First-principles data

According to WC, PdNiPtSi2 (space group Pmc21) has a D(E) averaged from about 0.4 eV below to about 0.4 eV above EF of 0.196 states/eV per atom. According to DFT-PBEsol, HfTiN2 (space group R-3m) has a D(E) averaged from about 0.4 eV below to about 0.4 eV above EF of 0.394 states/eV per atom.